Calculated properties

Sr2NbO3N in Immm by a calculation of effective masses (r²SCAN on HSE06's structure, without spin-orbit coupling) -> mean mass of the heavier carrier in r2SCAN 0.38 mₑ
orthorhombic Ba2TaO3N in Immm, no. 71 by a calculation of effective masses (r²SCAN on HSE06's structure, without spin-orbit coupling) -> mean mass of the heavier carrier in r2SCAN 0.41 mₑ
orthorhombic Mg4ScPS4 in Cmmm, no. 65 by a calculation of effective masses (r²SCAN on HSE06's structure, without spin-orbit coupling) -> mean mass of the heavier carrier in r2SCAN 0.29 mₑ